Compound & Space group & Theory & Result \\
\hline
TlAsO₂ & Cc & at 0 K, r²SCAN+rVV10 & largest clamped Pockels coefficient r 8.62 pm/V; largest clamped n³r 83.0 pm/V; clamped n³r over the permittivity along the field in the best direction 7.22 pm/V \\
GaLi₄SbO₆ & C2 & at 0 K, r²SCAN & largest clamped Pockels coefficient r 0.29 pm/V; largest clamped n³r over the permittivity along the field 0.11 pm/V; clamped n³r in the best direction 1.7 pm/V \\
Zn₄MgO₅ & P3m1 & at 0 K, r²SCAN & largest clamped Pockels coefficient r 3.96 pm/V; largest clamped n³r over the permittivity along the field 3.55 pm/V; clamped n³r in the best direction 30.7 pm/V \\
CuN3 & I41/amd & at 0 K, the Pockels tensor & largest clamped Pockels coefficient r 0.00 pm/V; clamped n³r over the permittivity along the field in the best direction 0.00 pm/V; largest clamped n³r 0.00 pm/V \\
In3O3(BO3) & Cm & at 0 K, r²SCAN & largest clamped Pockels coefficient r 1.01 pm/V; clamped n³r in the best direction 7.6 pm/V; largest clamped n³r over the permittivity along the field 0.72 pm/V \\
Rb₃SbO₃ & P2₁3 & at 0 K, r²SCAN+rVV10 & largest clamped Pockels coefficient r 0.10 pm/V; largest clamped n³r 0.50 pm/V; clamped n³r over the permittivity along the field in the best direction 0.07 pm/V \\
Rb2DyP5O15 & Cc & at 0 K, r²SCAN & largest clamped Pockels coefficient r 0.97 pm/V; largest clamped n³r over the permittivity along the field 0.57 pm/V; clamped n³r in the best direction 4.0 pm/V \\
MgCd2Te3 & Cc & at 0 K, r²SCAN+rVV10 & largest clamped Pockels coefficient r 5.15 pm/V; largest clamped n³r 84.4 pm/V; clamped n³r over the permittivity along the field in the best direction 9.16 pm/V \\
cristobalite-type BAsO₄ & I-4 & at 0 K, r²SCAN+rVV10 & largest clamped Pockels coefficient r 2.22 pm/V; largest clamped n³r 10.9 pm/V; clamped n³r over the permittivity along the field in the best direction 1.98 pm/V \\
Cu₂S₃ & Fdd2 & at 0 K, r²SCAN+rVV10 & largest clamped Pockels coefficient r 4.07 pm/V; largest clamped n³r 92.9 pm/V; clamped n³r over the permittivity along the field in the best direction 10.95 pm/V \\
C6O2N4F6 & P21/c & at 0 K, the Pockels tensor & largest clamped Pockels coefficient r 0.00 pm/V; clamped n³r over the permittivity along the field in the best direction 0.00 pm/V; largest clamped n³r 0.00 pm/V \\
ZnCd₄Se₅ & R3m & at 0 K, r²SCAN & largest clamped Pockels coefficient r 4.93 pm/V; clamped n³r over the permittivity along the field in the best direction 8.40 pm/V; largest clamped n³r 83.6 pm/V \\
AlIn₇P₈ & F-43m & at 0 K, r²SCAN+rVV10 & largest clamped Pockels coefficient r 2.34 pm/V; clamped n³r in the best direction 65.2 pm/V; largest clamped n³r over the permittivity along the field 5.43 pm/V \\
As₂SO₆ & P2₁2₁2 & at 0 K, r²SCAN+rVV10 & largest clamped Pockels coefficient r 4.03 pm/V; largest clamped n³r 23.5 pm/V; clamped n³r over the permittivity along the field in the best direction 2.89 pm/V \\
BiRb₃O₃ & P2₁3 & at 0 K, r²SCAN+rVV10 & largest clamped Pockels coefficient r 0.09 pm/V; largest clamped n³r 0.50 pm/V; clamped n³r over the permittivity along the field in the best direction 0.07 pm/V \\
InLuO₃ & P6₃cm & at 0 K, r²SCAN+rVV10 & largest clamped Pockels coefficient r 1.41 pm/V; largest clamped n³r 12.4 pm/V; clamped n³r over the permittivity along the field in the best direction 1.04 pm/V \\